Computed values

V5Mo2 (I4/mmm) by DFT-HSE06 => atomic volume 13.6 Å^3/atom